r²SCAN gives TiPd14Sn in P4/mmm a lattice constant a of 5.582 Å and a c-axis lattice parameter of 7.784 Å.

HSE predicts that Cd₂GeSe₄ in I4̄2m has a lattice constant a of 6.185 Å and a c-axis lattice parameter of 10.63 Å.

r²SCAN predicts that a substitutional vanadium impurity at the molybdenum site in γ-sodium molybdate (substituted fraction x = 1/4) has a lattice constant a of 6.348 Å, a lattice parameter b of 10.28 Å, a c-axis lattice parameter of 12.63 Å, a doped-site bond distance d_avg, averaged over the 4 nearest neighbours of 1.709 Å and a relative change in volume per atom of -1.326 %.

r²SCAN predicts that β-AuTi₃ in Pm3̄n has a lattice constant a of 5.083 Å. As measured, it has a = 5.094 Å (A15).

r²SCAN predicts that In_Cd (site 3 of 3) in ordered Cd₀.₅Hg₀.₅Te in P3m1 (substituted fraction x = 1/9) has a lattice constant a of 4.679 Å, a c-axis lattice parameter of 22.66 Å, a doped-site bond distance d_avg, averaged over the 4 nearest neighbours of 2.866 Å and a relative change in volume per atom of 1.089 %.

r²SCAN predicts that Ga₂In₂PAs₃ in Pm has a lattice constant a of 5.816 Å, a lattice parameter b of 4.111 Å and a c-axis lattice parameter of 8.287 Å.

GGA-PBEsol predicts that Pb_In (site 2 of 2) in Ga₂InN₂As in P3m1 (substituted fraction x = 1/8) has a lattice constant a of 3.565 Å, a c-axis lattice parameter of 17.82 Å, a doped-site bond distance d_avg, averaged over the 4 nearest neighbours of 2.262 Å and a relative change in volume per atom of 0.989 %.

r²SCAN gives Bi_Pb in sodium mercury lead antimonide NaHgPbSb in F4̄3m (doped with 25% bismuth) a lattice constant a of 7.687 Å, a doped-site bond distance d_avg, averaged over the 8 nearest neighbours of 3.314 Å and a relative change in volume per atom of -0.339 %.

r²SCAN predicts that Ta_Sc (next to 6 S) in Sc₃GeS₂ in P3̄m1 (doped with 16.7% tantalum) has a lattice constant a of 3.719 Å, a c-axis lattice parameter of 9.211 Å, a doped-site bond distance d_avg, averaged over the 6 nearest neighbours of 2.556 Å and a relative change in volume per atom of -2.754 %.

r²SCAN predicts that the indium gallium aluminum nitride In₂Ga₃AlN₆ in R3 has a lattice constant a of 5.707 Å and a c-axis lattice parameter of 16.01 Å.

r²SCAN predicts that Ag₄Zn intermetallic in C2/m has a lattice constant a of 9.017 Å, a lattice parameter b of 4.074 Å and a c-axis lattice parameter of 6.389 Å.

r²SCAN predicts that Ge_B (site 2 of 4) in B₃P₂As in Pmm2 (substituted fraction x = 1/12) has a lattice constant a of 3.317 Å, a lattice parameter b of 10.01 Å, a c-axis lattice parameter of 4.654 Å, a doped-site bond distance d_avg, averaged over the 4 nearest neighbours of 2.268 Å and a relative change in volume per atom of 4.731 %.

r²SCAN gives ScTi2Zn6 in P6/mmm a lattice constant a of 7.365 Å, a c-axis lattice parameter of 2.979 Å, a crystallographic density Dx of 6.324 g/cm3, an average nearest-neighbor distance of 2.557 Å and a minimum nearest-neighbour distance of 2.399 Å.

r²SCAN predicts that Sn_Ga in LaZn₅Ga₂ intermetallic in Immm (substituted fraction x = 1/8) has a lattice constant a of 4.122 Å, a lattice parameter b of 7.135 Å, a c-axis lattice parameter of 9.874 Å, a doped-site bond distance d_avg, averaged over the 7 nearest neighbours of 2.742 Å and a relative change in volume per atom of 1.838 %.

GGA-PBEsol gives Ir substituting for Pt (next to 2 Ag and 10 Pt) in Pt13Ag3 in P-6m2 (1 in 26) a lattice constant a of 5.534 Å, a c-axis lattice parameter of 9.200 Å, a doped-site bond distance d_avg, averaged over the 12 nearest neighbours of 2.773 Å and a relative change in volume per atom of -0.205 %.

r2SCAN+D3(BJ) predicts that P substituting for S (site 5 of 6) in HfZrPtS6 in P3m1 (1 in 24) has a lattice constant a of 3.619 Å, a c-axis lattice parameter of 16.79 Å, a doped-site bond distance d_avg, averaged over the 3 nearest neighbours of 2.343 Å and a relative change in volume per atom of -0.193 %.

r²SCAN predicts that In_B in magnesium boron nitride in P4/mmm (substituted fraction x = 1/8) has a lattice constant a of 3.084 Å, a c-axis lattice parameter of 8.071 Å, a doped-site bond distance d_avg, averaged over the 2 nearest neighbours of 1.922 Å and a relative change in volume per atom of 2.826 %.

HSE gives C_Zn in zinc telluride in F4̄3m (substituted fraction x = 1/16) a lattice constant a of 6.107 Å, a doped-site bond distance d_avg, averaged over the 4 nearest neighbours of 2.437 Å and a relative change in volume per atom of -1.834 %.

r²SCAN predicts that Zr3N4 in R-3m has a lattice constant a of 3.432 Å and a c-axis lattice parameter of 25.36 Å.

r²SCAN predicts that Mg_W in scheelite-type barium tungstate (doped with 12.5% magnesium) has a lattice constant a of 5.668 Å, a c-axis lattice parameter of 12.73 Å, a doped-site bond distance d_avg, averaged over the 4 nearest neighbours of 1.967 Å and a relative change in volume per atom of 1.254 %.

r²SCAN predicts that Mg₂LaZn₃ intermetallic in P6/mmm has a lattice constant a of 5.626 Å and a c-axis lattice parameter of 4.450 Å.

r²SCAN gives the scandium palladium arsenide Sc₅Pd₂As in Fmmm a lattice constant a of 9.708 Å, a lattice parameter b of 9.708 Å and a c-axis lattice parameter of 13.56 Å.

r²SCAN predicts that Sc₃RuGa₂Al₃ intermetallic in P6̄2m has a lattice constant a of 6.633 Å, a c-axis lattice parameter of 4.150 Å, a crystallographic density Dx of 4.792 g/cm3, an average nearest-neighbor distance of 2.660 Å and a minimum nearest-neighbour distance of 2.595 Å.

r²SCAN predicts that Ca substituting for Sr (site 1 of 2) in Sr8Sb5Te in I-4 (1 in 16) has a lattice constant a of 9.970 Å, a c-axis lattice parameter of 9.975 Å, a doped-site bond distance d_avg, averaged over the 9 nearest neighbours of 3.544 Å and a relative change in volume per atom of -0.884 %.